With r2SCAN+rVV10, we obtain for an adatom of W on free-standing monolayer WSe2 (2H) under 2% biaxial tension (remark: the same atoms are lower as another defect; not checked against measurements) a binding energy of the free neutral atom to the sheet (positive if bound) of 2.42 eV.